DFT results

We ran LAK on r2SCAN geometries on an In atom (bonded to 6 O; 3.08 Å from the defect) at an O vacancy with one H 4.4 Å away (charge +1; as H on metal; the missing O was bonded to 1 In and 2 Ga; the metals nearest to the vacant site are Ga at 2.1 Å, Ga at 2.5 Å, In at 2.7 Å, In at 3.1 Å and Ga at 3.2 Å) in non-crystalline In-Ga oxide of metal composition In:Ga = 2:1 (remark: such values missed their lab check, which had only other elements; a learned potential made the glass) and found that its QCC C_Q for In-115 is 268 MHz.

We ran LAK on r2SCAN geometries on an In atom (bonded to 5 O; to 6 O without the defect; 2.70 Å from the defect) at an O vacancy (charge +2; the missing O was bonded to 3 In and 1 Ga; nearest metals In at 2.4 Å, In at 2.5 Å, Ga at 2.7 Å, In at 2.7 Å and Ga at 3.2 Å) in non-crystalline In-Ga oxide of metal composition In:Ga = 1:1 (remark: such values missed their lab check, which had only other elements; a learned potential made the glass; the structure isn't a minimum in HSE06) and found that its QCC C_Q for In-115 is -118 MHz.

We ran HSE06 on r2SCAN geometries on an In atom (bonded to 5 O at 2.04 to 2.17 Å) (the lower in coupling of 2 such) in non-crystalline In-Zn oxide of metal composition In:Zn = 2:1 (defect-free, quenched sample 6) (remark: such values missed their lab check, which had only other elements; a learned potential made the glass) and found that its QCC C_Q for In-115 is -208 MHz.

When an In atom (bonded to 5 O at 2.03 to 2.39 Å) in amorphous In-Zn oxide (In:Zn = 5:1) (defect-free, quenched sample 5) is calculated with HSE06 on r2SCAN geometries (remark: such values missed their lab check, which had only other elements; a learned potential made the glass; the sign means little, as η is near 1), the QCC C_Q for In-115 is -335 MHz.

When an In atom (bonded to 5 O at 2.06 to 2.17 Å) in non-crystalline In-Zn oxide of metal composition In:Zn = 1:1 (defect-free, quenched sample 7) is calculated with HSE06 on r2SCAN geometries (remark: such values missed their lab check, which had only other elements; a learned potential made the glass), the QCC C_Q for In-115 is -241 MHz.

We ran DFT (r2SCAN) on an In atom (bonded to 5 O; 3.92 Å from the defect) at an O vacancy (charge +2; the missing O was bonded to 4 In; nearest metals In at 2.2 Å, In at 2.6 Å, In at 2.7 Å, In at 2.8 Å and In at 3.6 Å) in a-In2O3 (remark: such values missed their lab check, which had only other elements; a learned potential made the glass; includes a lasting rearrangement of the glass) and found that its QCC C_Q for In-115 is 188 MHz and its electric field gradient asymmetry parameter is 0.53.

When an In atom (with a share of the trapped electrons; neighbours O at 2.12, 2.14, 2.17, 2.23 and 2.24 Å; nearest metal In at 2.95 Å; 2.17 Å from the defect) at an O vacancy with one H 2.6 Å away (charge -1; as H on metal; the missing O was bonded to 3 In; the metals nearest to the vacant site are In at 1.6 Å, In at 2.2 Å, In at 2.5 Å, In at 2.8 Å and Ga at 3.0 Å) in non-crystalline In-Ga oxide of metal composition In:Ga = 3:1 is calculated with DFT (r2SCAN) (remark: such values missed their lab check, which had only other elements; a learned potential made the glass; it may ionize in a larger cell; metals trap two of the electrons, and in HSE06 such forms are almost never as stable as charge +1), the QCC C_Q for In-115 is -81 MHz and the electric field gradient asymmetry parameter is 0.51.

When an In atom (bonded to 5 O; 2.90 Å from the defect) at an O vacancy with one H 2.9 Å away (charge -1; as H on metal; the missing O was bonded to 1 In and 3 Zn; the metals nearest to the vacant site are Zn at 1.5 Å, Zn at 1.6 Å, Zn at 1.9 Å, In at 2.7 Å and In at 2.9 Å) in non-crystalline In-Zn oxide of metal composition In:Zn = 1:2 is calculated with LAK on r2SCAN geometries (remark: such values missed their lab check, which had only other elements; a learned potential made the glass; metals trap two of the electrons, and in HSE06 such forms are almost never as stable as charge +1), the QCC C_Q for In-115 is 177 MHz.

When an In atom (bonded to 5 O; 3.57 Å from the defect) at an O vacancy holding two H (charge +2; as one H on metal and a hydroxyl; the missing O was bonded to 2 Ga; nearest metals Ga at 1.8 Å, Ga at 2.0 Å, Ga at 2.7 Å, In at 3.3 Å and In at 3.5 Å) in non-crystalline In-Ga oxide of metal composition In:Ga = 1:2 is calculated with LAK on r2SCAN geometries (remark: such values missed their lab check, which had only other elements; a learned potential made the glass), the QCC C_Q for In-115 is -242 MHz.

We ran LAK on r2SCAN geometries on an In atom (bonded to 4 O; to 6 O without the defect; 2.56 Å from the defect) at an O vacancy (charge +2; the missing O was bonded to 3 In and 1 Ga; nearest metals Ga at 2.3 Å, In at 2.6 Å, In at 2.6 Å, In at 2.6 Å and Zn at 2.7 Å) in amorphous oxide with a metal composition of In:Ga:Zn = 4:1:1 (remark: such values missed their lab check, which had only other elements; a learned potential made the glass) and found that its QCC C_Q for In-115 is 209 MHz.

When an In atom (bonded to 6 O; 3.60 Å from the defect) at interstitial H (charge -1; as a hydroxyl; nearest metals In at 2.5 Å, In at 2.6 Å, In at 2.6 Å, Ga at 2.7 Å and Zn at 3.0 Å) in amorphous In-Ga-Zn oxide (In:Ga:Zn = 5:1:3) is calculated with DFT (r2SCAN) (remark: such values missed their lab check, which had only other elements; a learned potential made the glass; it may ionize in a larger cell; metals trap two of the electrons, and in HSE06 such forms are almost never as stable as charge +1), the QCC C_Q for In-115 is -267 MHz and the electric field gradient asymmetry parameter is 0.47.

When an In atom (with a share of the trapped electrons; neighbours O at 2.08, 2.19, 2.31 and 2.38 Å; nearest metal Ga at 2.71 Å; 3.11 Å from the defect) at an O vacancy holding one H (charge -1; as H on metal; the missing O was bonded to 1 In and 2 Ga; nearest metals Ga at 1.9 Å, In at 2.0 Å, Ga at 2.5 Å, Zn at 2.7 Å and In at 3.1 Å) in amorphous oxide with a metal composition of In:Ga:Zn = 1:2:1 is calculated with DFT (r2SCAN) (remark: such values missed their lab check, which had only other elements; a learned potential made the glass; metals trap two of the electrons, and in HSE06 such forms are almost never as stable as charge +1; includes a lasting rearrangement of the glass), the QCC C_Q for In-115 is -318 MHz and the electric field gradient asymmetry parameter is 0.50.